First-principles data

According to transition-state theory on optB88-vdW//r2SCAN+rVV10, the reaction O-H* + HfCp(OMe)3 → O-Hf(C5H5)(OMe)2* + MeOH (HfCp(OMe)3 = (cyclopentadienyl)trimethoxohafnium) at a full inhibitor layer of butanethiol (bound by BuSH + OH* → C4H9S* + H2O; 3.3 per nm²) on amorphous HfO2 with 6.7 OH per nm² (1.19 nm² cell, gas at 10 Pa) (remark: not checked against measurements; a surface atom is drawn up, over an unknown barrier; an unconfirmed saddle; one patch of a glass that a learned potential made; with estimated vibrations) has a log₁₀ of the net reaction rate per surface site (s⁻¹) at 150 °C, side reactions ignored of -8.8, a log₁₀ of the net reaction rate per surface site (s⁻¹) at 250 °C, side reactions ignored of -8.0 and a log₁₀ of the net reaction rate per surface site (s⁻¹) at 350 °C, side reactions ignored of -7.7.
At the transition-state theory on rev-vdW-DF2//r2SCAN+rVV10 level, the reaction Ta(NtBu)(NMe2)3 → Ta(NtBu)(NMe2)2* + NMe2* (Ta(NtBu)(NMe2)3 = (tert-butylimido)tris(dimethylamido)tantalum) at a full inhibitor layer of aniline (bound by aniline → C6H6N* + ½ H2; 5.4 per nm²), less one molecule per cell, on Cu(111) (clean surface) (supercell area 1.48 nm², p_gas = 10 Pa) (remark: not checked against measurements; a surface atom is drawn up, over an unknown barrier; from a constrained structure, not a true saddle; the final products' energy is unknown; the inhibitors move aside, over an unknown barrier; with estimated vibrations) shows a log₁₀ of the net reaction rate per surface site (s⁻¹) at 150 °C, side reactions ignored of -34.4, a log₁₀ of the net reaction rate per surface site (s⁻¹) at 250 °C, side reactions ignored of -28.9 and a log₁₀ of the net reaction rate per surface site (s⁻¹) at 350 °C, side reactions ignored of -25.1.
According to transition-state theory on ωB97M-V//r2SCAN+rVV10, the reaction O-H* + Hf(NEtMe)4 → O-Hf(NEtMe)3* + HNEtMe (Hf(NEtMe)4 = tetrakis(ethylmethylamido)hafnium) on dried amorphous SiO2, with strained, exposed Si and 1.4 free OH per nm² (1.45 nm² cell, gas at 10 Pa) (remark: r2SCAN+rVV10 missed its lab check on sticking probabilities; no saddle was found; one patch of a glass that a learned potential made; the path is probably at a poor site; the slab has a lower form) has a log₁₀ of the net reaction rate per surface site (s⁻¹) at 150 °C, side reactions ignored of -1.4, a log₁₀ of the net reaction rate per surface site (s⁻¹) at 250 °C, side reactions ignored of 2.3, a log₁₀ of the net reaction rate per surface site (s⁻¹) at 350 °C, side reactions ignored of 3.9 and a log₁₀ of the net reaction rate per surface site (s⁻¹) at 450 °C, side reactions ignored of 4.0.
At the transition-state theory on rev-vdW-DF2//r2SCAN+rVV10 level, the reaction [CH3O]* + Mo(CO)6 → [CH3O]Mo(CO)5* + CO at a full inhibitor layer of trimethoxy(propyl)silane (bound by Si(nPr)(OMe)3 → SiC5H13O2* + CH3O*; 1.7 per nm²) on clean TiN(100) (supercell area 1.78 nm², p_gas = 10 Pa) (remark: not checked against measurements; an unconfirmed saddle; the separated products may be too high; with estimated vibrations) shows a log₁₀ of the net reaction rate per surface site (s⁻¹) at 150 °C, side reactions ignored of -11.6, a log₁₀ of the net reaction rate per surface site (s⁻¹) at 250 °C, side reactions ignored of -9.8 and a log₁₀ of the net reaction rate per surface site (s⁻¹) at 350 °C, side reactions ignored of -8.5.